Crystal, Symmetry, Method, Volume per atom [A^3/atom]
Sn3Ge3Si2, R3m, DFT (PBEsol), 26
cadmium mercury zinc telluride (CdHg2ZnTe4), Pm, DFT (r2SCAN), 34